With DFT-HSE06, we obtain for Pd₈Zn (I4/mmm, #139) a V/N of 15 Å^3/atom. With DFT-HSE06, we obtain for Au₃Pd (Fmmm, #69) a theoretical band gap of 0.0 eV. Calculations on Ac₄Se₃SBr₄ (I-42m, #121) with DFT-PBEsol yield a polycrystalline shear wave velocity of 1.508 km s⁻¹, a Debye temperature from elastic constants of 158.6 K and a m_h* (harmonic average over directions) of 0.717 m_e. Calculations on ZnIn2SnAs4 (I-42m) with DFT (LDA) yield a V/N of 26 Å^3/atom.